DFT results

[r2SCAN+rVV10] α-cristobalite SiO2(101) with 4.9 single silanols per nm², band of the O-C stretch of CH3 bonded to O (one mode per cell) at the reacting site after the step O-H* + Hf(MeCp)2Me(OMe) → O-Hf(MeCp)Me(OMe)* + MeCpH, 1.6 nm² cell (remark: such values missed their lab check in r2SCAN+rVV10; the product may have lower forms): harmonic normal-mode frequency = 1135 1/cm, harmonic wavenumber after deuteration (H → D) = 1135 1/cm
[r2SCAN+rVV10] β-Si3N4(0001) with 6.0 NH2 and 6.0 NH per nm², band of the scissor of NH2 bonded to Si (the higher in wavenumber of 2 such; one mode per cell) at the reacting site after the step Ru(chd)(CO)3 → Ru(chd)(CO)2* + CO (chd = 1,3-cyclohexadiene), 1.5 nm² cell (remark: such values missed their lab check in r2SCAN+rVV10; the product may have lower forms): harmonic normal-mode frequency = 1567 1/cm, harmonic wavenumber after deuteration (H → D) = 1165 1/cm
[rev-vdW-DF2] hydroxylated monoclinic HfO2(-111), with 2.3 terminal OH and 2.3 bridging OH per nm², band of the twist of CH2 bonded to two C (mixed with the rock of CH3 bonded to C; one mode per cell) at the reacting site after the step O-H* + Ru(EtCp)(dmpd) → O-Ru(EtCp)* + Hdmpd (dmpd = 2,4-dimethylpentadienyl), 1.3 nm² cell (remark: such values missed their lab check in r2SCAN+rVV10; the product may have lower forms): harmonic normal-mode frequency = 1253 1/cm
[r2SCAN+rVV10] bare buckled-dimer Si(100)-p(2×2) surface, band of the bend of CH bonded to two C and Hf (the 5th highest in wavenumber of 6 such; 2 modes per cell) at the reacting site after the step HfCp(NMe2)3 → Hf(C5H5)(NMe2)2* + NMe2*, 1.2 nm² per periodic cell (remark: the product may have lower forms): intensity-weighted band centre (harmonic) = 935 1/cm, harmonic wavenumber after deuteration (H → D) = 738 1/cm